PtNi₂ (Cm) | DFT-r2SCAN | magnetisation 0.62 T | spin polarisation at Fermi level -67 %
Pt₅Ni₆ (P1) | DFT-r2SCAN | magnetisation 0.57 T | spin polarisation at Fermi level -57 %